Computed values

[r2SCAN+rVV10] chlorinated monoclinic HfO2(-111), with 9.2 Cl per nm², ligand transfer Cl* + Si(CH3)3(NMe2) → NMe2* + SiCl(CH3)3, which hands NMe2 to a top Hf atom (originally bonded to 4 O and 3 Cl), 1.31 nm² cell (remark: includes the strain of a crowded layer): Bader charge of the reacting Hf atom at the transition state = 2.58 e, Bader charge of the reacting Cl atom at the transition state = -0.70 e, Bader charge of the reacting Si atom at the transition state = 2.71 e, Bader charge of the reacting N atom at the transition state = -1.20 e
[optB88-vdW//rev-vdW-DF2] reaction AlCl* + H* → Al* + HCl* on Al-terminated D023-ZrAl3(110) (remark: the same calculation in rev-vdW-DF2 missed its lab check; only an estimate, as no saddle converged): activation barrier from the separately adsorbed reactants = 1.93 eV